We ran HSE06 hybrid DFT on neutral Te$_{Se}$ in a sheet of BiSbSeTe$_{2}$ (35-atom cell) (remark: doubtful) and found that its electron affinity χ is 4.4 eV. We ran DFT (PBEsol) on the manganese phosphide (100) surface (space group Pnma, orthorhombic) (10.3 Å film) and found that its ⟨d$_{NN}$⟩ is 2.260 Å, its z$_{max}$ − z$_{min}$ of the slab's atomic positions is 9.570 Å and its minimum interatomic distance is 2.248 Å. We ran r2SCAN+D3(BJ) on an atomically thin sheet of TaMoSe$_{4}$ (space group Cm, monoclinic) (2 layers) and found that its N(E) within ~0.2 eV of E$_{F}$ is 0.520 states/eV per atom. We ran PBE+D3(BJ) on Cl$_{Se}$ (site 2 of 3) in WMoSSe$_{3}$ (space group P3m1, trigonal) (1 in 12) (remark: doubtful) and found that its total spin moment per cell is 0.131 Bohr magnetons and its largest single-site spin moment (m$_{max}$) is 0.032 Bohr magnetons. When a (0001) film of Ge3N4 (about 8 Å thick, with Sb for the outermost N) is calculated with HSE06@PBE, the electron affinity χ is 4.3 eV. When InBi (space group P4/nmm) is calculated with DFT (PBEsol), the heat of formation is 0.0 eV atom⁻¹. When MoSSe (space group P-6m2, hexagonal) is calculated with r2SCAN+rVV10, the unit-cell parameter a is 3.239 Å and the cell parameter along the c axis is 12.76 Å. We ran r2SCAN meta-GGA on neutral Vac$_{Ti}$ (site 1 of 2) in HfZrTi$_{4}$N$_{6}$ (space group P-1, triclinic) (24-atom cell) and found that its N(E) within ~0.4 eV of E$_{F}$ is 0.335 states/eV per atom. When the WGeSi (110) surface (space group I4mm, tetragonal) (11.6 Å film) is calculated with PET-OMat-S (machine-learned potential), the E$_{surf}$ is 1.7 J/m². We ran HSE06@PBE on the monoclinic gallium oxide (110) surface (9.0 Å film) and found that its calculated E$_{g}$^dir is 3.444 eV. Experiment gives bulk Ga2O3 (β, C2/m) a smallest direct gap of 4.9 eV (ARPES). When the CuPt-ordered Ga$_{2}$AsSb (11-20) surface (space group R3m, rhombohedral) (8.3 Å film) is calculated with DFT (PBEsol), the ⟨d$_{NN}$⟩ is 2.493 Å, the z$_{max}$ − z$_{min}$ of the slab's atomic positions is 7.196 Å and the minimum interatomic distance is 2.436 Å. When the (11-20) surface of hcp Ag (space group P63/mmc) (7.2 Å film) is calculated with DFT (PBE) (remark: doubtful: it includes the strain energy of another functional's geometry), the E$_{surf}$ is 0.9 J/m². In experiments on Ag (Fm-3m), the mean surface energy is 1.14 J/m² (crystal-vapour). We ran DFT-LDA on AsBiCl8Tl2 (space group Immm, orthorhombic) and found that its m$_{e}$* is 0.42 m0. When the GeSiO$_{4}$ (001) surface (space group C2, monoclinic) (12.7 Å film) is calculated with DFT (PBE), the VBM depth below vacuum is 8.1 eV. We ran r2SCAN meta-GGA on 2H-zinc sulfide and found that its unit-cell parameter a is 3.805 Å and its cell parameter along the c axis is 6.242 Å. As measured, ZnS (P63mc) has a = 3.822, c = 6.259 Å (hexagonal). When the In$_{2}$AlAs$_{3}$ (100) surface (space group I-4m2, tetragonal) (6.3 Å film) is calculated with optB88-vdW, the VBM depth below vacuum is 5.1 eV. We ran DFT-LDA on the strontium fluoride (001) surface (space group Pnma, orthorhombic) (11.1 Å film) (remark: doubtful) and found that its calculated electronic band gap is 6.9 eV. When the PtAs (11-20) surface (space group P6$_{3}$/mmc, hexagonal) (3.9 Å film) is calculated with DFT (PBE), the electron work function is 4.3 eV. We ran DFT (PBEsol) on the InTl$_{2}$GaSe$_{4}$ (110) surface (space group P2/m, monoclinic) (10.2 Å film) and found that its VBM depth below vacuum is 4.9 eV. We ran MACE-MPA-0 (machine-learned potential) on the (11-20) surface of NiCu2Al (space group P3m1) (6.7 Å film) and found that its E$_{surf}$ is 1.4 J/m². When an atomically thin sheet of carbon (space group R-3m, rhombohedral) (3 layers) is calculated with rev-vdW-DF2, the cleavage energy E$_{cl}$ is 0.4 J/m². When a neutral N vacancy (next to 1 Ge and 2 Si) in GeSi5N8 (space group I-4) (28-atom cell) is calculated with DFT (PBE), the average outward movement of the atoms coordinating the defect site is -0.085 Å and the maximum atomic displacement in the host lattice is 0.342 Å. When neutral Vac$_{Mg}$ (site 2 of 3) in MgZnO$_{2}$ (space group P3m1, trigonal) (36-atom cell) is calculated with WC (remark: doubtful: the moment doesn't fit the electron count, so bands are partly filled on this k-mesh), the total spin moment per cell is 1.746 Bohr magnetons and the largest single-site spin moment (m$_{max}$) is 0.424 Bohr magnetons. We ran MACE-MPA-0 (machine-learned potential) on the WMoN (110) surface (space group Imma, orthorhombic) (4.5 Å film) and found that its E$_{surf}$ is 2.3 J/m². When an atomically thin sheet of GeSb$_{2}$SeTe$_{3}$ (space group R3m, rhombohedral) (1 layer) is calculated with DFT-LDA (remark: doubtful), the electron affinity χ is 5.1 eV. We ran MACE-MPA-0 (machine-learned potential) on Mg$_{5}$CdSe$_{4}$S$_{2}$ (space group Cm, monoclinic) and found that its mean atomic volume is 26 Å^3/atom. When the FeAsCl (010) surface (space group Pmn2$_{1}$, orthorhombic) (11.4 Å film) is calculated with PET-MAD-S 1.6 (machine-learned potential), the E$_{surf}$ is 1.8 J/m². We ran SevenNet-0 (machine-learned potential) on Mg3ZnS4 (space group Cmmm) and found that its mean atomic volume is 18 Å^3/atom. We ran DFT-LDA on neutral Vac$_{W}$ in WMo$_{2}$C$_{3}$ (space group P-6m2, hexagonal) (24-atom cell, from the pure elements) (remark: doubtful: it includes the strain energy of another functional's geometry) and found that its E$_{f}$ is 6.7 eV. When In$_{4}$AlPAs$_{4}$ (space group Imm2, orthorhombic) is calculated with vdW-DF (remark: doubtful: the gap is so narrow that the bands may be inverted), the hole conductivity effective mass (directional harmonic mean) is 0.332 m0. We ran DFT-LDA on Rb$_{2}$PdC$_{2}$ (space group P-3m1, trigonal) (remark: doubtful: it includes the strain energy of another functional's geometry) and found that its heat of formation is 0.1 eV atom⁻¹. We ran DFT-LDA on Sb$_{Se}$ in Mo$_{2}$S$_{3}$Se (space group Pmm2, orthorhombic) (1 in 4) (remark: doubtful: the moment doesn't fit the electron count, so bands are partly filled on this k-mesh) and found that its total spin moment per cell is 0.691 Bohr magnetons and its largest single-site spin moment (m$_{max}$) is 0.159 Bohr magnetons.